C_Si defect near the polar-face SiO2/4H-SiC interface, 5.2 Å into the amorphous SiO2 from interface 2, the C face, (000-1), of 4H-SiC against SiO2, at a site bonded to 4 O by r2SCAN meta-GGA (remark: one site in one model; a metastable level in HSE06; not converged with the cell's size; the same calculation in HSE06 missed its lab check) => E_t − E_v (-1/-2), 4H-SiC 1.99 eV